Calculated properties

Compound, System, Method, Remark, Nuclear quadrupole coupling constant C_Q of ¹⁷O [MHz], ηQ
a-InGaZnO₄, "O atom (bonded to 1 In, 1 Ga and 2 Zn; 3.99 Å from the defect) at interstitial H (charge -1; as a hydroxyl; nearest metals Ga at 2.5 Å, Ga at 2.5 Å, Ga at 2.8 Å, Ga at 2.9 Å and In at 3.0 Å)", DFT (r2SCAN), "such values missed their lab check; a learned potential made the glass; metals trap two of the electrons, and in HSE06 such forms are almost never as stable as charge +1; includes a lasting rearrangement of the glass", -2.23, 0.58